DFT results

[rev-vdW-DF2//r2SCAN+rVV10] TiN(100) (clean surface), reaction [C6H6N]* + Mo(MeCp)(CO)2(NO) → [C6H6N]Mo(MeCp)(CO)(NO)* + CO (Mo(MeCp)(CO)2(NO) = dicarbonyl(methylcyclopentadienyl)(nitrosyl)molybdenum) at a full inhibitor layer of aniline (bound by aniline → C6H6N* + ½ H2; 4.5 per nm²), less one molecule per cell,, 1.78 nm² of surface per supercell (remark: not checked against measurements; from a constrained structure, not a true saddle): transition-state energy (relative to the separated reactants) = 1.18 eV
[optB88-vdW//r2SCAN+rVV10] bare Cu(111) slab, reaction Hf(OiPr)4 → Hf(OiPr)3* + OiPr* (Hf(OiPr)4 = tetraisopropoxohafnium) at a full inhibitor layer of acetic acid (bound by AcOH → C2H3O2* + ½ H2; 6.7 per nm²), less one molecule per cell,, 1.48 nm² of surface per supercell (remark: not checked against measurements; the inhibitors move aside, over an unknown barrier): transition-state energy (relative to the separated reactants) = 0.15 eV, activation barrier (from the adsorbed state) = 1.28 eV, shift of the transition-state energy by the inhibitor (inhibited less uninhibited surface, each at its best site) = 1.26 eV, reaction energy (from the separated reactants to the adsorbed products) = -0.10 eV
[HSE06-D3(BJ)//r2SCAN+rVV10] amorphous SiO2 with 4.1×10¹⁴ OH/cm², reaction O-H* + Y(MeCp)3 → O-Y(MeCp)2* + MeCpH (Y(MeCp)3 = tris(methylcyclopentadienyl)yttrium) at a full inhibitor layer of (dimethylamino)trimethylsilane (bound by SiMe3(NMe2) + H* → SiC3H9* + C2H7N; 2.8 per nm²), 1.45 nm² of surface per supercell (remark: not checked against measurements; a spectator ligand has slipped on or left its metal; one patch of a glass that a learned potential made; the slab has a lower form): transition-state energy (relative to the separated reactants) = 2.63 eV, activation barrier (from the adsorbed state) = 3.44 eV, shift of the transition-state energy by the inhibitor (inhibited less uninhibited surface, each at its best site) = 3.50 eV
[rev-vdW-DF2//r2SCAN+rVV10] amorphous HfO2 with 6.7 OH per nm², reaction [C4H9S]* + Y(MeCp)3 → MeCp* + [C4H9S]Y(MeCp)2 (Y(MeCp)3 = tris(methylcyclopentadienyl)yttrium) at a full inhibitor layer of butanethiol (bound by BuSH + OH* → C4H9S* + H2O; 3.3 per nm²), 1.19 nm² cell (remark: not checked against measurements; from a constrained structure, not a true saddle; one patch of a glass that a learned potential made): transition-state energy (relative to the separated reactants) = 0.61 eV
[r2SCAN+rVV10] bare Ru(0001) slab, reaction Ru(tmm)(CO)3 → C7H5O3Ru* + H* (by C-H scission; Ru(tmm)(CO)3 = tricarbonyl(trimethylenemethane)ruthenium) at a full inhibitor layer of hexafluoroacetylacetone (enol) (bound by Hhfac → C5HO2F6* + ½ H2; 2.5 per nm²), 1.57 nm² of surface per supercell (remark: not checked against measurements; the inhibitors move aside, over an unknown barrier): transition-state energy (relative to the separated reactants) = 1.00 eV, activation barrier (from the adsorbed state) = 1.49 eV, shift of the transition-state energy by the inhibitor (inhibited less uninhibited surface, each at its best site) = 4.63 eV, reaction energy (from the separated reactants to the adsorbed products) = 0.43 eV
[rev-vdW-DF2//r2SCAN+rVV10] bare W(110), reaction MoO2(acac)2 → MoO(acac)2* + O* (MoO2(acac)2 = bis(acetylacetonato)dioxomolybdenum) at a full inhibitor layer of acetic acid (bound by AcOH → C2H3O2* + ½ H2; 7.4 per nm²), 1.48 nm² cell (remark: not checked against measurements; from a constrained structure, not a true saddle; the inhibitors move aside, over an unknown barrier): transition-state energy (relative to the separated reactants) = 4.16 eV, activation barrier (from the adsorbed state) = 4.86 eV, shift of the transition-state energy by the inhibitor (inhibited less uninhibited surface, each at its best site) = 9.66 eV